According to PBEsol, tetragonal CoRu2Pd intermetallic [P4/mmm] has a MCA energy density (+ easy axis, − easy plane) of -0.230 MJ/m³, a μ_orb of the most magnetic element of 0.033 μ_B, a ν_VRH of 0.285, a longitudinal wave speed c_L in a polycrystal of 6.298 km s⁻¹, a S-wave velocity of the polycrystalline material of 3.452 km s⁻¹ and a Debye temperature from elastic wave velocities of 489.4 K.
At the HSE06 level, tetragonal zinc mercury selenide ZnHgSe2 [P-4m2] shows a computed lowest direct bandgap of 0.887 eV.
At the PBEsol level, tetragonal tantalum cobalt silicide Ta5CoSi2 [P-4m2] (remark: without LO-TO splitting) shows a highest Γ-point phonon frequency of 316 cm^-1.
According to HSE06, monoclinic strontium tantalum hydride SrTaH7 [P2_1/m] (at 3 GPa) has a longest Ta bond length in the first coordination shell of 2.021 angstrom and a volumetric change of -5.575 %.